First-principles data

spinel GeCu₂O₄, iridium substitutional on copper, 1 out of 8 by DFT-PBEsol (remark: doubtful: it relaxed to a cell whose proportions differ from the given one's by over 8%) -> net spin magnetic moment per cell 0.224 Bohr magnetons, highest spin magnetic moment among all atomic sites 0.589 Bohr magnetons
AlSCl, neutral Cl-on-S antisite in a sheet, 36-atom cell by DFT (LDA) (remark: doubtful) -> net spin magnetic moment per cell 0.000 Bohr magnetons, highest spin magnetic moment among all atomic sites 0.000 Bohr magnetons
PbB₂O₃F₂ [P31m], neutral fluorine vacancy, periodic cell with 24 atoms by rev-vdW-DF2 -> net spin magnetic moment per cell 0.999 Bohr magnetons, highest spin magnetic moment among all atomic sites 0.090 Bohr magnetons
InGa₃Se₃S, zinc substitutional on gallium (next to 1 In, 1 S and 2 Se) in a sheet, 1 out of 12 by DFT (LDA) (remark: doubtful: the moment doesn't fit the electron count, so bands are partly filled on this k-mesh) -> net spin magnetic moment per cell 0.501 Bohr magnetons, highest spin magnetic moment among all atomic sites 0.046 Bohr magnetons
NbMo₂Se₆, neutral selenium vacancy (next to 1 Mo and 2 Nb) in a sheet, periodic cell with 27 atoms by BEEF-vdW -> net spin magnetic moment per cell 1.015 Bohr magnetons, highest spin magnetic moment among all atomic sites 0.217 Bohr magnetons
Bi₂Te₃, neutral bismuth vacancy (5-fold site) in a sheet, periodic cell with 30 atoms by BLYP -> net spin magnetic moment per cell 1 Bohr magnetons, highest spin magnetic moment among all atomic sites 0.450 Bohr magnetons
Cd₄MnSe₄Te [I-4], neutral antisite tellurium on the selenium sublattice, periodic cell with 30 atoms by DFT-r2SCAN -> net spin magnetic moment per cell 15 Bohr magnetons, highest spin magnetic moment among all atomic sites 4.441 Bohr magnetons
fluorite PuO₂, chlorine substitutional on oxygen, 1 out of 16 by PBEsol+U -> net spin magnetic moment per cell 33 Bohr magnetons, highest spin magnetic moment among all atomic sites 4.524 Bohr magnetons
Mg2CdZn4O7 [Cm], neutral F interstitial, 28-atom cell by DFT-PBEsol (remark: doubtful: the moment doesn't fit the electron count, so bands are partly filled on this k-mesh) -> net spin magnetic moment per cell 0.807 Bohr magnetons, highest spin magnetic moment among all atomic sites 0.118 Bohr magnetons
In2AsSb [P1], neutral As vacancy (site 2 of 2), 32-atom cell by DFT-r2SCAN (remark: doubtful) -> net spin magnetic moment per cell 0.333 Bohr magnetons, highest spin magnetic moment among all atomic sites 0.033 Bohr magnetons
cubic ZrV₂O₇ [Pa-3], gallium substitutional on zirconium, 1 out of 4 by DFT-PBEsol (remark: doubtful: the cell isn't fully relaxed) -> net spin magnetic moment per cell 1 Bohr magnetons, highest spin magnetic moment among all atomic sites 0.087 Bohr magnetons
Hf3FePt12 [P4/mmm], neutral Pt-on-Hf antisite (site 1 of 2), 32-atom cell by r²SCAN+rVV10 (remark: doubtful) -> net spin magnetic moment per cell 10.63 Bohr magnetons
Zr₃SiO₈ [I-42m], neutral zirconium vacancy (4-fold site), periodic cell with 24 atoms by DFT-PBEsol -> net spin magnetic moment per cell 4 Bohr magnetons, highest spin magnetic moment among all atomic sites 0.604 Bohr magnetons
SiWO₅ [C2/c], bismuth substitutional on silicon, 1 out of 4 by TPSS -> net spin magnetic moment per cell 1 Bohr magnetons, highest spin magnetic moment among all atomic sites 0.169 Bohr magnetons
Rb₂LiTiCl₆ [P-3m1], neutral interstitial rubidium, periodic cell with 30 atoms by BEEF-vdW -> net spin magnetic moment per cell 4 Bohr magnetons, highest spin magnetic moment among all atomic sites 1.145 Bohr magnetons
HP2-SiS2 [P21/c], Au substituting for Si (site 3 of 3), 1 in 12 by DFT-PBEsol -> net spin magnetic moment per cell 1 Bohr magnetons, highest spin magnetic moment among all atomic sites 0.176 Bohr magnetons
Ru₃Co₆Cu₅ [P3m1], gold substitutional on ruthenium (site 2 of 3), x_Au = 11.1% by DFT-PBEsol (remark: doubtful: the result may have an error that comes from the set-up or the analysis) -> net spin magnetic moment per cell 23.89 Bohr magnetons
Ga₂AlN₃ [P-4m2], neutral gallium vacancy (site 3 of 3), periodic cell with 48 atoms by OFR2 -> net spin magnetic moment per cell 3 Bohr magnetons, highest spin magnetic moment among all atomic sites 0.491 Bohr magnetons
TlSe-type In₀.₅Ga₀.₅Te [I4/mcm], niobium substitutional on gallium, 1 out of 8 by r²SCAN+rVV10 (remark: doubtful: the moment doesn't fit the electron count, so bands are partly filled on this k-mesh) -> net spin magnetic moment per cell 1.776 Bohr magnetons, highest spin magnetic moment among all atomic sites 1.361 Bohr magnetons
MgLa₂TiO₆ [P2₁/c], silicon substitutional on oxygen (site 3 of 3), 1 out of 24 by SCAN+rVV10 -> net spin magnetic moment per cell 2 Bohr magnetons, highest spin magnetic moment among all atomic sites 0.466 Bohr magnetons
Cs₂AgFeCl₆ double perovskite, neutral interstitial silver, periodic cell with 40 atoms by DFT-PBEsol (remark: not the ground state; doubtful: the moment doesn't fit the electron count, so bands are partly filled on this k-mesh) -> net spin magnetic moment per cell 17.5 Bohr magnetons, highest spin magnetic moment among all atomic sites 3.633 Bohr magnetons
AgCu₂PS₄ [Pmn2₁], manganese substitutional on phosphorus, 1 out of 4 by r²SCAN+rVV10 -> net spin magnetic moment per cell 2 Bohr magnetons, highest spin magnetic moment among all atomic sites 2.639 Bohr magnetons
fergusonite LuNbO4 [C2/c], Re substituting for Lu, 1 in 4 by DFT-r2SCAN -> net spin magnetic moment per cell 2 Bohr magnetons
Mg₂ZrO₄ [C2/m], neutral magnesium vacancy, periodic cell with 42 atoms by TASK -> net spin magnetic moment per cell 2 Bohr magnetons, highest spin magnetic moment among all atomic sites 0.571 Bohr magnetons
hexagonal La₂O₂S, arsenic substitutional on sulfur, +3% equibiaxial strain parallel to (0001), As doping level 25% by DFT-PBEsol -> net spin magnetic moment per cell 0.999 Bohr magnetons, highest spin magnetic moment among all atomic sites 0.310 Bohr magnetons
K₂PbCr₂O₈ [R-3m], neutral oxygen vacancy (site 2 of 2), periodic cell with 26 atoms by DFT (LDA) -> net spin magnetic moment per cell 1.994 Bohr magnetons, highest spin magnetic moment among all atomic sites 1.503 Bohr magnetons
FeF₃ [I4₁/amd], ruthenium substitutional on iron, 1 out of 8 by WC (remark: doubtful: the moment doesn't fit the electron count, so bands are partly filled on this k-mesh) -> net spin magnetic moment per cell 3.598 Bohr magnetons, highest spin magnetic moment among all atomic sites 3.980 Bohr magnetons
Bi3O4Br [P4/mmm], Ge substituting for Bi (8-fold site), 1 in 12 by vdW-DF -> net spin magnetic moment per cell 1 Bohr magnetons, highest spin magnetic moment among all atomic sites 0.474 Bohr magnetons
ordered In₀.₂₅Al₀.₇₅P [R3m], neutral phosphorus vacancy (site 2 of 4), periodic cell with 32 atoms by optB86b-vdW (remark: doubtful) -> net spin magnetic moment per cell 0.305 Bohr magnetons, highest spin magnetic moment among all atomic sites 0.016 Bohr magnetons
GaAl7P8 [P-42m], Si substituting for Al (site 2 of 4), 1 in 14 by PBEsol+D3(BJ) (remark: doubtful) -> net spin magnetic moment per cell 0.174 Bohr magnetons, highest spin magnetic moment among all atomic sites 0.012 Bohr magnetons
Ruddlesden-Popper Sr₂TiO₄ [I4/mmm], molybdenum substitutional on titanium, 1 out of 5 by DFT-r2SCAN (remark: doubtful: the moment doesn't fit the electron count, so bands are partly filled on this k-mesh) -> net spin magnetic moment per cell 1.778 Bohr magnetons, highest spin magnetic moment among all atomic sites 0.963 Bohr magnetons
cubic BaZrO₃, gadolinium substitutional on barium, x_Gd = 25% by DFT-HSE06 (remark: doubtful) -> net spin magnetic moment per cell 7 Bohr magnetons, highest spin magnetic moment among all atomic sites 6.971 Bohr magnetons